formula & symmetry & system & theory & remark & electron work function [eV] \\
\hline
Co$_{3}$Ti & - & thin (0001)-oriented layer, t ≈ 8 Å, outermost Ti atoms replaced with Ta & BEEF-vdW & - & 5.1 \\
AlY$_{2}$Zn & #123 & (110) facet, 10.0 Å thick film & hybrid DFT (HSE06) & - & 3.6 \\
NbTe$_{8}$Zr$_{3}$ & #166 & nanosheet, number of layers: 1 & DFT-LDA & doubtful & 5.0 \\
PdRuSc$_{2}$ & #123 & (110) facet, 6.8 Å thick film & hybrid DFT (HSE06) & - & 4.0 \\
LaSe2 & Immm & (100) surface, 6.4 Å film & SCAN & doubtful & 4.2 \\
Fe$_{2}$MnNi$_{2}$Pd & #123 & (110) facet, 5.5 Å thick film & DFT (r2SCAN) & - & 4.5 \\
Au$_{2}$BiIn$_{2}$ & #36 & (100) facet, 6.4 Å thick film & hybrid DFT (HSE06) & - & 4.2 \\
cerium monoxide (CeO) & #225 & (001) facet, 12.3 Å thick film & hybrid DFT (HSE06) & - & 2.1 \\
AuCuRhZn & #216 & (110) facet, 8.5 Å thick film & hybrid DFT (HSE06) & doubtful & 4.7 \\
GaRu$_{5}$Ti$_{4}$ & #123 & (110) facet, 8.6 Å thick film & DFT (PBEsol) & - & 4.6 \\
V2ZnN & R-3m & (11-20) surface, 8.6 Å film & optB88-vdW & - & 3.6 \\
CLaSc & #59 & (010) facet, 9.2 Å thick film & hybrid DFT (HSE06) & - & 2.7 \\
CaO$_{2}$Y$_{2}$ & #139 & (100) facet, 9.7 Å thick film & DFT-LDA & - & 2.7 \\
MgRu$_{2}$Ta & #225 & (110) facet, 6.6 Å thick film & DFT (PBEsol) & - & 4.5 \\
AlCTi$_{2}$ & #160 & (11$\bar{2}$0) facet, 4.5 Å thick film & DFT (PBEsol) & - & 3.6 \\
Ge$_{3}$Hf$_{4}$Mo & #140 & (101) facet, 11.7 Å thick film & OFR2 & - & 3.8 \\
La$_{2}$Rh & #166 & (11$\bar{2}$0) facet, 10.6 Å thick film & DFT (r2SCAN) & - & 2.9 \\
GeRu$_{2}$SiY & - & thin (100)-oriented layer, thickness ≈ 8 Å & hybrid DFT (HSE06) & doubtful: this k-mesh is coarse for a metal & 4.4 \\
As$_{2}$LaMg$_{2}$ & - & thin (10$\bar{1}$1)-oriented layer, ~10 Å thick, indexed on the ordered crystal's axes, outermost As replaced by Bi & HISS & - & 4.6 \\
CrMo & #221 & (110) facet, 12.7 Å thick film & vdW-DF-cx & - & 4.8 \\
AgGa$_{2}$Pd$_{2}$Sc & #164 & (10$\bar{1}$0) facet, 7.6 Å thick film & DFT (PBEsol) & - & 4.7 \\
Sc4RhGa3 & - & (110) film, about 9 Å thick & N12 & - & 3.5 \\
AgPd$_{2}$Sn & #225 & (110) facet, 9.0 Å thick film & rev-vdW-DF2 & - & 4.9 \\
CaS$_{2}$Y & - & thin (110)-oriented layer, parent-cubic {100} orientation, thickness of about 11 Å, with replacement of the outermost calcium by strontium & SOGGA & doubtful & 1.8 \\